DFT results

We ran SCAN on Ta2S5 [Cmmm, no. 65] (remark: doubtful: it includes the strain energy of another functional's geometry) and found that its formation energy is -0.70 eV per atom.

When In2AuIrLi4 [P-6m2, no. 187] is calculated with vdW-DF-cx (remark: doubtful: it includes the strain energy of another functional's geometry), the formation energy is -0.23 eV per atom.

When Y4GaInN6 [C2/m] is calculated with GGA-PBEsol, the formation energy is -1.19 eV per atom.

We ran HSE on Ca2KCsSb2 [P4mm, no. 99] and found that its formation energy is -0.91 eV per atom.

We ran r²SCAN on Na4SO5 [I4, no. 79] and found that its formation energy is -1.59 eV per atom.

When Cu3YP2 [P-3m1, no. 164] is calculated with rev-vdW-DF2, the formation energy is -0.60 eV per atom.

We ran MACE-MPA-0 (machine-learned potential) on PuGe3 [Pm-3m, no. 221] (remark: not the ground state) and found that its formation energy is -0.43 eV per atom.

When Pt4Zr3Sb4 [I-42m, no. 121] is calculated with PET-OMat-S (machine-learned potential), the formation energy is -0.86 eV per atom.

When Co2NiCu2Al5 [Cm] is calculated with optB86b-vdW (remark: doubtful: it includes the strain energy of another functional's geometry), the formation energy is -0.39 eV per atom.

When Sn5Se4 [I4/m, no. 87] is calculated with GGA-PBEsol, the formation energy is -0.22 eV per atom.

When C18H8N4S2 [C2/m] is calculated with rVV10, the formation energy is 0.04 eV per atom.

We ran rev-vdW-DF2 on TiZrMoSe6 [Cm, no. 8] and found that its formation energy is -0.95 eV per atom.